Simulation summary

We ran r2SCAN+rVV10 on Cl$_5$La$_4$Tl [C2/m, monoclinic] and found that its cell volume per atom is 30.6 A^3/atom.

When As$_4$Ir$_3$NiSr$_2$ [P$\bar{4}$m2, tetragonal] is calculated with r2SCAN meta-GGA, the intensity reflection coefficient at 450 nm is 41 %, the intensity reflection coefficient at 550 nm is 43 %, the intensity reflection coefficient at 633 nm is 51 % and the intensity reflection coefficient at 650 nm is 53 %.

When Ba$_2$In$_2$Sb$_4$Sr [C2/m, monoclinic] is calculated with r2SCAN+rVV10, the cell volume per atom is 35.1 A^3/atom.

We ran r2SCAN meta-GGA on IrS$_2$Se$_3$Y$_6$ [C2/m, monoclinic] and found that its electric field gradient (EFG) V$_{zz}$ at sulfur nuclei is -0.34 ×10²¹ V/m², its EFG asymmetry (S) is 0.39, its S quadrupolar coupling magnitude is 0.571 MHz and its maximum sulfur nuclear quadrupole resonance (NQR) frequency is 0.293 MHz.

We ran r2SCAN meta-GGA on Ag2NiO2 [C2/m] and found that its ρλ product along the least favorable axis is 43.3 ×10⁻¹⁶ Ω m².

When AuPdPtSc [I$\bar{4}$m2, tetragonal] is calculated with r2SCAN meta-GGA, the average imaginary part of the interband relative permittivity (800–2500 nm) is 14.

We ran r2SCAN meta-GGA on Ir$_2$Mo$_2$Ni$_5$ [P$\bar{1}$, triclinic] and found that its bare Drude plasma energy is 3.20 eV, its minimum unscreened plasma energy over polarizations is 2.95 eV, its plasmonic FOM (−Re ε/Im ε) at 633 nm is 0.03, its solar energy absorption of an opaque layer is 32 %, its VLT (10 nm film) is 10 % and its spectral extent of optical hyperbolicity is 0.00 eV.

We ran r2SCAN meta-GGA on CaGe$_3$Ni [Cmmm, orthorhombic] and found that its average imaginary part of the interband relative permittivity (800–2500 nm) is 24.